Calculated properties

With binary-encounter-Bethe (BEB) theory on G0W0 levels//ωB97X-D3(BJ), we obtain for gaseous GeMe3(OtBu) (name: (tert-butoxy)trimethylgermane) (remark: not checked against measurements) a rate coefficient for ionization by electron impact (Maxwell–Boltzmann distribution, k_BT_e = 2 eV) of 5.1e-16 m³/s, a rate coefficient for ionization by electron impact (Maxwell–Boltzmann distribution, k_BT_e = 3 eV) of 4.6e-15 m³/s, a rate coefficient for ionization by electron impact (Maxwell–Boltzmann distribution, k_BT_e = 5 eV) of 3.3e-14 m³/s and a rate coefficient for ionization by electron impact (Maxwell–Boltzmann distribution, k_BT_e = 10 eV) of 1.8e-13 m³/s.
Calculations on TaI5 + HBr → TaBrI4 + HI (gas-phase protonolysis) with PBE0-D3(BJ)//ωB97X-D3(BJ) (remark: the same calculation in ωB97M-V missed its lab check on activation energies) yield a singlet TS enthalpy relative to isolated reactants (T = 298 K) of -1.2 kJ mol⁻¹.
With ωB97X-D3(BJ), we obtain for gaseous TaH2(CH3O)Cp2 an electric dipole magnitude of 2.56 D.
Calculations on the reaction Mo((CH3)3CN)2(N(CH3)2)2* → Mo((CH3)3CN)2(N(CH3)2)* + N(CH3)2* on Mo(110) precovered with 5.7 CH3 per nm² (1.75 nm² cell) with harmonic transition-state theory on optB88-vdW//rev-vdW-DF2 (remark: the same calculation in rev-vdW-DF2 missed its lab check on clean surfaces' barriers; the saddle has no imaginary mode on a rigid slab; getting through the layer probably has a higher barrier; may be too fast, as any rise to the separated fragments isn't counted) yield a base-10 logarithm of the forward reaction rate constant in s⁻¹ at 200 °C of -0.3, a base-10 logarithm of the forward reaction rate constant in s⁻¹ at 300 °C of 0.7, a base-10 logarithm of the forward reaction rate constant in s⁻¹ at 400 °C of 1.4 and a log10(s_r) at 300 °C, with s_r the reactive sticking coefficient without blocking by the layer of -8.9.
Calculations on the reaction Ge-O + CH3OH → Ge-OCH3 + H-O of one molecule with one Ge-O bond in amorphous GeO2 (lowest found in a search over such bonds) with PBE0-D3(BJ) on r²SCAN+rVV10 geometries (remark: barely checked against measurements; a learned potential made the glass; probably about 0.2 eV too low, to judge by coupled cluster on molecules; the attacked bond doesn't fully break) yield an E(TS) − E(free molecule) − E(empty glass) of -0.07 eV.
With HSE06, we obtain for S on As's site with added H near the interface of Al2O3 on As-terminated In0.5Ga0.5As(001) (in the In0.5Ga0.5As, 4.0 Å away from interface 1 with Al2O3, top (001) face, arsenic termination) (remark: one site in one model) a spin-only total magnetic moment of the supercell, charge state +1 of 1 Bohr magnetons and a maximum on-site spin moment from Hirshfeld partitioning, on Ga, charge state +1 of 0.26 Bohr magnetons.
With DD-PBE0 on HSE06 geometries, we obtain for S on P's site next to a vacancy of Ga in zinc-blende GaP [F-43m] (charge 0, spin 1, about C3v symmetry, nucleus: S with 3 Ga at 2.35 Å, part of the defect, 3.81 Å from the atom with the most spin) an e²Qq/h of ³³S of 17.0 MHz and a net spin within the atom's Voronoi cell of 0.009 electrons.
Calculations on a C atom (in C12H10Co2O6; bonded to H, C and 2 Co) of reacted dicobalt hexacarbonyl tert-butylacetylene (rearranged) on bare (111)-oriented aluminum surface (adsorbed at a surface density of 0.91 × 10¹⁴ per cm²) with r²SCAN on r²SCAN+rVV10 geometries (remark: other products may be lower; a charge-transfer final state, so the main line may lie higher) yield a Bader charge of C with the core hole (hole charge included) of -1.27 e and a ΔN_Bader of the adsorbate (core-hole state minus ground state, overestimates charge transfer) of 0.82.
With optB88-vdW//rev-vdW-DF2, we obtain for adsorbed CuI on the Al/Cu-terminated (001) facet of the η2 phase of CuAl (lattice parameters a > c > b) (remark: the same calculation in rev-vdW-DF2 missed its lab check) an energy of adsorption (negative = exothermic) of -3.33 eV and a formation energy relative to Cu(s), HI(g) and H2(g) of -1.74 eV.
Calculations on the fourth intermediate in the aqueous cleavage of the Si-H bond of SiF3-H by HF2⁻ with NH4⁺ (3 further explicit waters, etchant at 1 mol/L, its parts already together, associative path; at this point: adduct) with ωB97M-V/SMD//B3LYP-D4 yield a Wiberg bond index of the Si–H bond to the leaving group of 0.78, an IAO charge on the central Si atom of 1.75 e and an IAO atomic charge on the departing H atom of -0.32 e.
With r²SCAN+rVV10, we obtain for Ca-substituted Pbca HfO2 (antipolar orthorhombic), Ca/(all cations) = 6.25%, compensating O vacancy site fraction = 3.12% (Hf30Ca2O62 SQS supercell, one configuration, matched to the polar phase's (111) plane at 0% biaxial strain, own lowest-energy orientation) an average Bader charge per Ca atom of 1.59 e, an average Bader charge per Hf atom of 2.72 e and an average Bader charge per O atom of -1.37 e.
With RPBE//r²SCAN+rVV10, we obtain for the reaction Si3H8(g) → Si2H5* + SiH3* (dissociative adsorption) at the two atoms of one dimer (bare Ge and bare Ge) on otherwise Cl-covered Ge(001)-2×1 (2.56 nm² cell) (remark: r2SCAN+rVV10 missed its lab check on barriers; one fragment hasn't reached its own site; other bonds change too) an activation energy of the reverse reaction of 0.05 eV.